Simulation summary

We ran PET-OMat-S (machine-learned potential) on Ag₂B in #194 and found that its elastic constant C44 is 47.48 GPa, its highest Γ-point phonon frequency of the simulation cell is 426.6 1/cm, its Poisson's ratio (Voigt–Reuss–Hill average) is 0.337, its longitudinal sound velocity vl (polycrystalline) is 4.101 km s⁻¹, its S-wave velocity of the polycrystalline material is 2.034 km s⁻¹ and its Debye temperature from elastic constants is 279.1 K.

When Mn2FeGa in P4/mmm is calculated with PBEsol, the S-wave velocity of the polycrystalline material is 3.089 km s⁻¹ and the Debye temperature from elastic constants is 454.7 K.

When CuSrBaO₃ in #59 (SL with (m, n) = (2, 2)) is calculated with r2SCAN, the volume per atom is 15.7 Å3/atom.

When GaAlHgNi₃ in #47 (SL with (m, n) = (1, 1)) is calculated with r2SCAN, the volume per atom is 13.0 Å3/atom.